First-principles data

Nb2ZnAl7 (space group Amm2) was studied in DFT-r2SCAN, where its formation energy equals -0.28 eV/atom.
Within DFT-r2SCAN, Ca9Nb2O9 (space group I4/mmm) is found to have a shear modulus of 76 GPa and a Young's modulus of 189 GPa.
Be2P2O7 (space group Pnma) was studied in DFT-r2SCAN, where its net magnetic moment equals 0.00 μB/atom.
Within r2SCAN+rVV10, Bi2B3Br3(112) (space group I4/mcm) is found to have an ionization energy of 5.51 eV.
Within DFT-r2SCAN, AlHf3N5(2-1-13) (space group P-31m) (remark: may be polar) is found to have a surface energy of 1.34 J/m2.
NbIn32Sn16Te15 (space group P-4) was studied in r2SCAN+rVV10, where its formation energy equals -0.11 eV/atom.
Within DFT-r2SCAN, Li2BeNb2O5 (space group R3m) is found to have a formation energy of -2.63 eV/atom.
ZnBe3Te4 (space group P-4m2) was studied in DFT-r2SCAN, where its shear modulus equals 37 GPa and its Young's modulus equals 91 GPa.
Within DFT-r2SCAN, CaBi4Ti4O15 (space group Cmc21) is found to have a formation energy of -2.54 eV/atom.
Within DFT-HSE06, SrNdGaO4 (space group P4/nmm) (remark: 4f levels left out) is found to have a calculated band gap of 3.12 eV.
Within DFT-r2SCAN, W9FeAl (space group Cmmm) is found to have a bulk modulus of 269 GPa.
Within DFT-r2SCAN, VMoC (space group P3m1) is found to have a shear modulus of 153 GPa and a Young's modulus of 383 GPa.
Within DFT-r2SCAN, Zr8W16O63Te (space group R3) is found to have a net magnetic moment of 0.00 μB/atom.
Within DFT-PBEsol, CaRh3Ga2(10-10) (space group P6/mmm) is found to have a work function of 2.99 eV.
CsMgSb (space group P4/nmm) was studied in DFT-r2SCAN, where its formation energy equals -0.75 eV/atom.
Within DFT-r2SCAN, PdCu47Ge6 (space group P-6) is found to have a bulk modulus of 156 GPa.
Within r2SCAN+rVV10, Sr3TeS2 (space group P-3m1) is found to have a bulk modulus of 47 GPa.
Within r2SCAN+U, Ce7Y2Pt2Pa2O24 (space group Immm) is found to have a density of 8.11 g/cm³ and an energy above competing phases of 36 meV/atom.
Within DFT-r2SCAN, Na2ScIO6 (space group R-3) is found to have a shear modulus of 69 GPa and a Young's modulus of 177 GPa.
InTaN2 (space group P4/nmm) was studied in DFT-r2SCAN, where its formation energy equals -0.52 eV/atom.
Within r2SCAN+rVV10, V18Te17 (space group P-6m2) is found to have a density of 6.40 g/cm³, an energy above competing phases of 79 meV/atom and a cohesive energy of 4.29 eV/atom.
RbPd2 (space group Cmcm) was studied in DFT-r2SCAN, where its calculated band gap equals 0.00 eV.
ordered In0.5Ga0.5N(320) (space group Pna21) was studied in DFT-r2SCAN, where its surface energy equals 1.68 J/m2.
Within DFT-r2SCAN, TmV17B36 (space group Pmmm) (remark: 4f moments left out; the magnetic order is undecided) is found to have a net magnetic moment of 0.02 μB/atom.